DFT results

Within PET-OMat-S (machine-learned potential), scheelite SrWO4 in I41/a is found to have a stiffness matrix element C44 of 26.39 GPa, a Poisson's ratio (Hill) of 0.307, an isotropic aggregate V_P of 4.040 km s⁻¹, a transverse elastic wave velocity in the polycrystal of 2.130 km s⁻¹ and an elastic Debye temperature θ_D of 285.4 K.
GaGe2Sb in I-42d was studied in PET-OMat-S (machine-learned potential), where its stiffness matrix element C44 equals 35.80 GPa, its Poisson's ratio (Hill) equals 0.244, its Vickers hardness (empirical model) equals 4.209 GPa, its isotropic aggregate V_P equals 4.007 km s⁻¹, its transverse elastic wave velocity in the polycrystal equals 2.330 km s⁻¹ and its elastic Debye temperature θ_D equals 255.8 K.
Within rVV10, CoO8Cl2 in R-3, no. 148 is found to have a stiffness matrix element C44 of 19.36 GPa, a largest atomic spin magnetic moment of 2.565 μB and a Poisson's ratio (Hill) of 0.183.
Ti2Pt3Cu3 in R32, no. 155 was studied in EAM (force field), where its stiffness matrix element C44 equals 50.38 GPa, its Poisson's ratio (Hill) equals 0.401, its isotropic aggregate V_P equals 4.161 km s⁻¹, its transverse elastic wave velocity in the polycrystal equals 1.694 km s⁻¹ and its elastic Debye temperature θ_D equals 236.6 K.
α-tellurium(IV) oxide in P41212, no. 92 was studied in r²SCAN, where its stiffness matrix element C44 equals 26.72 GPa and its Poisson's ratio (Hill) equals 0.298. When it is measured, the C44 is 26.7 GPa (paratellurite) and the Poisson's ratio is 0.314 (tetragonal, 298 K, Hill average from single-crystal constants, ultrasonic pulse).
Within PET-OMat-S (machine-learned potential), SrPdZnGa2 in I-4m2 is found to have a stiffness matrix element C44 of 14.91 GPa, a Poisson's ratio (Hill) of 0.367, an isotropic aggregate V_P of 3.655 km s⁻¹, a transverse elastic wave velocity in the polycrystal of 1.673 km s⁻¹ and an elastic Debye temperature θ_D of 204.0 K.
Within GGA-PBEsol, Ta2NbVN4 in P-6m2 is found to have a stiffness matrix element C44 of 242.3 GPa, a Poisson's ratio (Hill) of 0.214, an isotropic aggregate V_P of 7.665 km s⁻¹, a transverse elastic wave velocity in the polycrystal of 4.624 km s⁻¹ and an elastic Debye temperature θ_D of 703.5 K.
Within PET-OMat-S (machine-learned potential), Sr8Ca in I4/mmm, no. 139 is found to have a stiffness matrix element C44 of 10.69 GPa, a Poisson's ratio (Hill) of 0.295, an isotropic aggregate V_P of 2.752 km s⁻¹, a transverse elastic wave velocity in the polycrystal of 1.483 km s⁻¹ and an elastic Debye temperature θ_D of 130.9 K.
RbCrVCl6 in P312, no. 149 was studied in MACE-MPA-0 (machine-learned potential), where its stiffness matrix element C44 equals 5.08 GPa, its Poisson's ratio (Hill) equals 0.278, its isotropic aggregate V_P equals 3.222 km s⁻¹, its transverse elastic wave velocity in the polycrystal equals 1.787 km s⁻¹ and its elastic Debye temperature θ_D equals 192.2 K.
Within MACE-MPA-0 (machine-learned potential), ZrNi6Si6 in P6/mmm is found to have a stiffness matrix element C44 of 92.47 GPa, a highest zone-center phonon frequency of the computed cell of 441.0 cm⁻¹, a Poisson's ratio (Hill) of 0.254, an isotropic aggregate V_P of 7.141 km s⁻¹, a transverse elastic wave velocity in the polycrystal of 4.102 km s⁻¹ and an elastic Debye temperature θ_D of 588.6 K.
Within PET-OMat-S (machine-learned potential), ordered Ta0.625Nb0.375C in R-3m, no. 166 is found to have a stiffness matrix element C44 of 209.8 GPa and a Poisson's ratio (Hill) of 0.258.
Within PET-OMAD-S (machine-learned potential), CaRh2GaGe in P4/nmm is found to have a stiffness matrix element C44 of 33.66 GPa, a Poisson's ratio (Hill) of 0.374, an isotropic aggregate V_P of 4.715 km s⁻¹, a transverse elastic wave velocity in the polycrystal of 2.112 km s⁻¹ and an elastic Debye temperature θ_D of 273.4 K.
Ti3Mo2Co in P4/mmm, no. 123 was studied in EAM (force field), where its stiffness matrix element C44 equals 91.20 GPa, its Poisson's ratio (Hill) equals 0.308, its isotropic aggregate V_P equals 5.957 km s⁻¹, its transverse elastic wave velocity in the polycrystal equals 3.135 km s⁻¹ and its elastic Debye temperature θ_D equals 415.6 K.
Within MACE-MPA-0 (machine-learned potential), ordered KPbAs0.5Sb0.5 in P3m1, no. 156 is found to have a stiffness matrix element C44 of 9.40 GPa, a Poisson's ratio (Hill) of 0.307, an isotropic aggregate V_P of 2.395 km s⁻¹, a transverse elastic wave velocity in the polycrystal of 1.265 km s⁻¹ and an elastic Debye temperature θ_D of 126.3 K.
Within SevenNet-0 (machine-learned potential), AgZn2GaO4 in I-42m, no. 121 is found to have a stiffness matrix element C44 of 39.06 GPa, a Poisson's ratio (Hill) of 0.389, an isotropic aggregate V_P of 5.154 km s⁻¹, a transverse elastic wave velocity in the polycrystal of 2.199 km s⁻¹ and an elastic Debye temperature θ_D of 313.0 K.
ordered Pd4Ga3Sn0.5Ge0.5 in R3, no. 146 was studied in MACE-MPA-0 (machine-learned potential), where its stiffness matrix element C44 equals 43.91 GPa, its highest zone-center phonon frequency of the computed cell equals 197.9 cm⁻¹, its mixing energy relative to Pd4Ga3Ge and Pd4Ga3Sn in the R3 structure equals 0.597 meV atom⁻¹, its Poisson's ratio (Hill) equals 0.324, its isotropic aggregate V_P equals 4.156 km s⁻¹ and its transverse elastic wave velocity in the polycrystal equals 2.121 km s⁻¹.